Q: What does GGA-PBEsol give for a neutral Mn antisite on the Al site in MnAu5Al [P4/mmm] (28-atom supercell)?
A: The electronic density of states near the Fermi level (within about 0.4 eV) is 0.402 states/eV per atom, the spin polarisation in the vicinity of the Fermi level is 1.86 %, the net μ_spin per cell is 3.828 Bohr magnetons and the highest spin moment of any atom is 4.226 Bohr magnetons.

Q: What does r2SCAN+D3(BJ)-ATM give for a neutral Ti vacancy defect in TiTa3Nb2C3 [P3m1] (36-atom supercell)?
A: The electronic density of states near the Fermi level (within about 0.4 eV) is 0.428 states/eV per atom.

Q: What does r2SCAN+D3(BJ)+SOC give for a neutral Zn antisite on the As site in Pt5ZnAs [P4/mmm] (28-atom supercell)?
A: The electronic density of states near the Fermi level (within about 0.4 eV) is 0.594 states/eV per atom.

Q: What does HSE give for a neutral interstitial He atom in Ba2Ti2O5 [P4/mmm] (36-atom supercell)?
A: The electronic density of states near the Fermi level (within about 0.4 eV) is 0.262 states/eV per atom.

Task: estimate the HISS result for Cu substituting for Au (site 2 of 3) in Au6Si [P4/mmm] (1 in 24).
Answer: electronic density of states near the Fermi level (within about 0.4 eV) 0.254 states/eV per atom

Q: What does GGA-PBEsol give for substitutional In on the Ga site (next to 6 Ga, 6 Pd and 1 Pt) in PtPd3Ga4 [R3] (1/16 substitution)?
A: The electronic density of states near the Fermi level (within about 0.4 eV) is 0.264 states/eV per atom.

Task: estimate the GGA-PBEsol result for BaMgAg [Pnma].
Answer: electronic density of states near the Fermi level (within about 0.4 eV) 0.696 states/eV per atom

Q: What does GGA-PBEsol give for Li8Rh4AlGa3 [P-43m]?
A: The electronic density of states near the Fermi level (within about 0.4 eV) is 0.309 states/eV per atom and the energy of mixing ΔE_mix (reference states: Li2RhGa and Li2RhAl, both in space group F-43m) is -0.802 meV atom⁻¹.

Q: What does GGA-PBEsol give for substitutional Nb on the Ti site in Ti2Ir6B [Fm-3m] (1/8 substitution)?
A: The electronic density of states near the Fermi level (within about 0.4 eV) is 0.411 states/eV per atom.

Q: What does r²SCAN give for Ti4N2PSb [P-6m2]?
A: The electronic density of states near the Fermi level (within about 0.4 eV) is 0.524 states/eV per atom.

Q: What does optB88-vdW give for TaSn4Se10 [P-3m1]?
A: The electronic density of states near the Fermi level (within about 0.4 eV) is 0.203 states/eV per atom.

Task: estimate the GGA-PBEsol result for substitutional Cl on the F site in a sheet of titanium(I) fluoride (1/18 substitution).
Answer: electronic density of states near the Fermi level (within about 0.4 eV) 0.400 states/eV per atom